First-principles data

La2GdAcO6 [#6], oxygen self-interstitial (O_i)
functional: r²SCAN
binding energy of one added O atom: 0.18 eV
volume that one added O atom takes up: 12.0 Å³
change of the cell's net moment with one O atom added: 0.00 μB

NH4K3I4 [#217]
functional: r²SCAN+rVV10
volume: 25.7 Å³/atom

TbZrNi2Sb2 [#160]
functional: r²SCAN
density: 8.43 g/cm³
states at Fermi level: 0.45 per eV per atom

GeS2 [P42/nmc]
functional: r²SCAN+rVV10
density: 3.42 g/cm³
cohesive energy: 3.78 eV/atom
measured: GeS2 (orthorhombic, Fdd2): density 2.94 g/cm³ (single crystal); GeS2 (phase not stated): cohesive energy 3.63 eV per atom (heats of formation)

SrNi4Ga2 [P42/mnm]
functional: r²SCAN
density: 7.41 g/cm³
cohesive energy: 3.97 eV/atom
states at Fermi level: 0.618 per eV per atom

CoAuO2 [#194], (10-10) facet, against: TiO2
functional: r²SCAN
semilocal ionisation energy: 5.39 eV
semilocal electron affinity: 4.77 eV

Sr3H2(BH4)2F2 [#2]
functional: r²SCAN
density: 2.96 g/cm³
energy above competing phases: -1 meV/atom
cohesive energy: 3.67 eV/atom

Mg2NiBeSi2 [#31]
functional: r²SCAN
net magnetic moment: 0.00 μB/atom